DFT results

Formula & Space group & Method & Formation energy [eV per atom] \\
\hline
In4Ba7Ge9 & Fmm2, No. 42 & r²SCAN & -0.59 \\
Pd3Ag2S & P4132 & r²SCAN & -0.23 \\
Sn5MnSe6 & C2/m, No. 12 & r2SCAN+rVV10 & -0.49 \\
Cu3Rh3Se8 & R-3m & r²SCAN & -0.38 \\
RbCuPuCl5 & C2/c & r2SCAN+U & -1.92 \\
ZnAuZr2 & P4/mmm, No. 123 & r²SCAN & -0.39 \\
SnNiPd2 & P4/mmm, No. 123 & r²SCAN & -0.33 \\
U2CrTl2S6 & C2/m, No. 12 & r2SCAN+rVV10 & -1.22 \\
Ga2Zr5Sb & I4/mcm, No. 140 & r²SCAN & -0.67 \\
PuCrSr2O6 & P-1, No. 2 & r2SCAN+U & -3.07 \\
RuGaMnO6 & P42nm, No. 102 & r2SCAN+U & -1.65 \\
C11H9Cl2NO6 & P-1, No. 2 & r2SCAN+rVV10 & -0.45 \\
CeLiCl5 & C2/c, No. 15 & r2SCAN+rVV10 & -2.17 \\
PdAgAl2 & P4/mmm & r²SCAN & -0.46 \\
Ni3Rh & C2/m & r²SCAN & 0.01 \\
UPb2Se4 & Pbam, No. 55 & r2SCAN+rVV10 & -1.01 \\
C18H17IO3 & P21, No. 4 & r2SCAN+rVV10 & -0.15 \\
InMnBa2Te5 & Cmc21, No. 36 & r2SCAN+rVV10 & -1.15 \\
CeLiNaBr6 & P-31c, No. 163 & r2SCAN+rVV10 & -1.76 \\
MoKP2O7 & P21/c, No. 14 & r2SCAN+U & -2.48 \\
La2Ru2Ge2C & C2/m & r²SCAN & -0.73 \\
Al2Ga9Mg & P4/mmm, No. 123 & r²SCAN & 0.07 \\
Zn3CuPd2 & P4/mmm, No. 123 & r²SCAN & -0.42 \\
MoTiB & Cmcm, No. 63 & r²SCAN & -0.63 \\
CsSrNpBr6 & P-31c & r2SCAN+U & -2.13 \\
Re2KCsO8 & R-3m, No. 166 & r²SCAN & -2.03 \\
Y2Rh4Cu2B & I4/mmm & r²SCAN & -0.68 \\
CuNi3Co2 & P4/mmm, No. 123 & r²SCAN & 0.01 \\
AgCu7 & P4/mmm, No. 123 & r²SCAN & 0.05 \\
La3Ge2Si4 & C2/m & r²SCAN & -0.67 \\
Na6PbI8 & Fm-3m & r2SCAN+rVV10 & -1.32 \\
La2Ni5Si3 & Ibam & r²SCAN & -0.61 \\